formula  case  method  remark  result
bare monoclinic HfO2(-111)  Co atom (in C12H10Co2O6; bonded to 5 C and Co, and to O of the surface) of reacted dicobalt hexacarbonyl tert-butylacetylene (rearranged), coverage 0.76 per nm²  HSE06 ΔSCF on r²SCAN+rVV10 geometries  not checked against measurements; other products may be lower; less sure, as electrons probably drifted into a level that the hole pulls down; less sure for a transition metal in a compound  core-level Co 2p3/2 binding-energy shift (relative to Co bonded to 5 C and Co in gaseous CCTBA) 0.28 eV
adsorbate-free Co(0001)  surface Co atom (bonded to 9 Co, and to N of the adsorbate; 0.2 Å above the adsorbate-free surface's top heavy atom; one of 2 alike) beside the adsorbed product of the step SiH3(NiPr2) → SiH3* + NiPr2*, coverage 1.19 per nm²  RPBE ΔSCF on r²SCAN+rVV10 geometries  its lab check passed, but had no case like this; the product may have lower forms; about the mean of a spin-split line  cobalt 2p3/2 core-electron binding energy shift (ΔCEBE) from the same level in the substrate -0.09 eV